First-principles data

formula  symmetry  theory  calculated energy band gap [eV]
Nb$_{3}$RbO$_{2}$N$_{4}$  #2  r2SCAN+rVV10  1.75